Calculated properties

The reaction Ru(dmbd)(CO)3 → RuC9H10O3* (in which the surface's Si-N bond parts; Ru(dmbd)(CO)3 = tricarbonyl(2,3-dimethylbutadiene)ruthenium) on amorphous Si3N4 with 4.3 F and 4.3 NH per nm² (1.16 nm² cell) was studied in HSE06-D3(BJ)//r2SCAN+rVV10 (remark: r2SCAN+rVV10 missed its lab check on barriers; its edge-sharing tetrahedra may be unusually reactive; one patch of a glass that a learned potential made; the slab has a lower form), where its transition-state energy relative to the adsorbed state equals 2.17 eV and its transition-state energy relative to the separated reactants equals 1.26 eV.
MoO2Cl2 adsorbed on a full inhibitor layer of benzaldehyde (bound by benzaldehyde → benzaldehyde*; 2.2 per nm²), less one molecule per cell, on clean TiN (100) facet (1.78 nm² periodic slab, gas held at 10 Pa) was studied in transition-state theory on optB88-vdW//r2SCAN+rVV10 (remark: not checked against measurements; with estimated vibrations), where its log10 θ_eq of the intact molecule at 400 °C, neglecting reactions equals 0.0.
Within transition-state theory on ωB97M-V//r2SCAN+rVV10, TiI4 adsorbed on a full inhibitor layer of (dimethylamino)trimethylsilane (bound by SiMe3(NMe2) + H* → SiC3H9* + C2H7N; 2.8 per nm²), less one molecule per cell, on amorphous SiO2 with 4.1 OH per nm² (1.45 nm² cell) (remark: not checked against measurements; one patch of a glass that a learned potential made; the slab has a lower form; with estimated vibrations) is found to have a lg(k_des/s⁻¹), molecular desorption, T = 250 °C of 12.3.
Within transition-state theory on optB88-vdW//r2SCAN+rVV10, tetrakis(dimethylamido)hafnium adsorbed on a full inhibitor layer of benzenethiol (bound by PhSH → C6H5S* + ½ H2; 1.9 per nm²), less one molecule per cell, on clean (0001) surface of ruthenium (1.57 nm² periodic slab, gas held at 10 Pa) (remark: not checked against measurements; the inhibitors move aside, over an unknown barrier; with estimated vibrations) is found to have a log10 θ_eq of the intact molecule at 250 °C, neglecting reactions of 0.0.
The reaction [C4H12NSi]* + Ru(tmm)(CO)3 → [C4H12NSi]Ru(tmm)(CO)2* + CO (Ru(tmm)(CO)3 = tricarbonyl(trimethylenemethane)ruthenium) at a full inhibitor layer of bis(dimethylamino)dimethylsilane (bound by SiMe2(NMe2)2 + H* → SiC4H12N* + C2H7N; 2.0 per nm²), less one molecule per cell, on amorphous MoO3 with 4.1 OH/nm² (model of the native oxide on Mo) (1.46 nm² periodic slab, gas held at 10 Pa) was studied in transition-state theory on HSE06-D3(BJ)//r2SCAN+rVV10 (remark: not checked against measurements; from a constrained structure, not a true saddle; its electronic state is in doubt; one patch of a glass that a learned potential made; with estimated vibrations), where its log10[k(250 °C)/s⁻¹] for the adsorbed precursor state reacting equals -4.1.
The reaction Ru(dmbd)(CO)3 → Ru(dmbd)(CO)2* + CO (Ru(dmbd)(CO)3 = tricarbonyl(2,3-dimethylbutadiene)ruthenium) on HfO2(-111) (monoclinic, chlorinated, terminal Cl 2.3/nm², bridging Cl 6.9/nm²) (1.31 nm² periodic slab, gas held at 10 Pa) was studied in transition-state theory on r2SCAN+rVV10 (remark: this method missed its lab check on sticking probabilities; includes the strain of a crowded layer), where its lg(r_net / s⁻¹) per site, competing pathways excluded, T = 150 °C equals -14.3, its lg(r_net / s⁻¹) per site, competing pathways excluded, T = 250 °C equals -11.6, its lg(r_net / s⁻¹) per site, competing pathways excluded, T = 350 °C equals -9.7 and its lg(r_net / s⁻¹) per site, competing pathways excluded, T = 450 °C equals -8.4.
Tris(methylcyclopentadienyl)yttrium adsorbed on a full inhibitor layer of (dimethylamino)trimethylsilane (bound by SiMe3(NMe2) → SiC5H14N* + ½ H2; 2.0 per nm²), less one molecule per cell, on clean (110) surface of tungsten (1.48 nm² periodic slab, gas held at 10 Pa) was studied in transition-state theory on optB88-vdW//r2SCAN+rVV10 (remark: not checked against measurements; with estimated vibrations), where its log10 θ_eq of the intact molecule at 250 °C, neglecting reactions equals 0.0.
The reaction Ru(C5H5)* + H2 → RuH(C5H5)* + H* (with that H on an atom that held the fragment) on amorphous Al2O3 with 7.2 OH per nm², carrying the product of O-H* + RuCp2 → O-Ru(C5H5)* + CpH (1.11 nm² cell, gas at 10 Pa) was studied in transition-state theory on rev-vdW-DF2//r2SCAN+rVV10 (remark: not checked against measurements; one patch of a glass that a learned potential made; the slab has a lower form), where its log10 k_r (reverse reaction, k_r in s⁻¹) at 250 °C equals 8.5.
H2 adsorbed on amorphous WO3 with 4.1 OH per nm² (a model of tungsten's native oxide), carrying the product of O-H* + Ru(EtCp)(dmpd) → O-Ru(EtCp)* + Hdmpd (1.46 nm² periodic slab, gas held at 10 Pa) was studied in transition-state theory on optB88-vdW//r2SCAN+rVV10 (remark: not checked against measurements; one patch of a glass that a learned potential made; the precursor's own reaction is doubtful), where its log10 θ_eq of the intact molecule at 250 °C, neglecting reactions equals -7.7.
The reaction O-H* + Ru(acac)3 → O-Ru(acac)2* + Hacac (Ru(acac)3 = tris(acetylacetonato)ruthenium) on hydroxylated monoclinic ZrO2(-111), with 4.5 bridging OH per nm² (1.33 nm² cell) was studied in rev-vdW-DF2//r2SCAN+rVV10 (remark: r2SCAN+rVV10 missed its lab check on barriers; crowded by its periodic images), where its transition-state energy relative to the separated reactants equals -0.10 eV.
The reaction [C4H9S]* + Hf(NMe2)4 → NMe2* + [C4H9S]Hf(NMe2)3 (Hf(NMe2)4 = tetrakis(dimethylamido)hafnium) at a full inhibitor layer of butanethiol (bound by BuSH → C4H9S* + H*; 2.5 per nm²), less one molecule per cell, on clean TiC (100) facet (1.21 nm² supercell) was studied in optB88-vdW//r2SCAN+rVV10 (remark: not checked against measurements; crowded by its periodic images; from a constrained structure, not a true saddle), where its transition-state energy relative to the adsorbed state equals 1.41 eV.
Within rev-vdW-DF2//r2SCAN+rVV10, the reaction Ru(tmm)(CO)3 → Ru(CO)3* + tmm* (Ru(tmm)(CO)3 = tricarbonyl(trimethylenemethane)ruthenium) at a full inhibitor layer of (dimethylamino)trimethylsilane (bound by SiMe3(NMe2) → SiC5H14N* + ½ H2; 1.9 per nm²) on bare Cu(110) (1.08 nm² cell) (remark: not checked against measurements; a surface atom is drawn up, over an unknown barrier; the inhibitors move aside, over an unknown barrier) is found to have an adsorbed-product state energy with respect to the isolated reactants of -0.15 eV.
Within transition-state theory on r2SCAN+rVV10, the reaction Si(OH)(OtBu)3 → Si(OtBu)3* + OH* (Si(OH)(OtBu)3 = tris(tert-butoxy)(hydroxy)silane) at a full inhibitor layer of aniline (bound by aniline → C6H6N* + ½ H2; 2.6 per nm²), less one molecule per cell, on clean (110) surface of molybdenum (1.54 nm² periodic slab, gas held at 10 Pa) (remark: not checked against measurements; from a constrained structure, not a true saddle; the product can fall back, so it assumes a further step that takes 1 s; with estimated vibrations) is found to have a lg(r_net / s⁻¹) per site, competing pathways excluded, T = 150 °C of -7.1, a lg(r_net / s⁻¹) per site, competing pathways excluded, T = 250 °C of -6.9 and a lg(r_net / s⁻¹) per site, competing pathways excluded, T = 350 °C of -8.4.
Within r2SCAN+rVV10, the reaction Ru(acac)2(CO)2 → Ru(acac)2(CO)* + CO* (Ru(acac)2(CO)2 = bis(acetylacetonato)dicarbonylruthenium) on clean (0001) surface of cobalt (1.47 nm² supercell) is found to have a lower bound on the imaginary frequency of the transition state of 37 cm⁻¹.
Within HSE06-D3(BJ)//r2SCAN+rVV10, the reaction O-H* + Hf(OtBu)4 → O-Hf(OtBu)3* + tBuOH (Hf(OtBu)4 = tetrakis(tert-butoxo)hafnium) on a-InGaZnO4 with an OH site density of 6.9 sites/nm² (2.33 nm² supercell) (remark: not checked against measurements; one patch of a glass that a learned potential made; the slab has a lower form) is found to have an adsorbed-product state energy with respect to the isolated reactants of -2.42 eV, a reaction energy from the separated reactants to the separated products of -1.91 eV and a by-product desorption energy of 0.51 eV.
Bis(2,4-dimethylpentadienyl)ruthenium adsorbed on clean (111) surface of platinum (1.07 nm² supercell) was studied in optB88-vdW//r2SCAN+rVV10 (remark: not checked against measurements; its electronic state is in doubt; the adsorbed molecule has a nearly broken bond), where its E_ads of the molecule (negative = bound) equals -2.37 eV.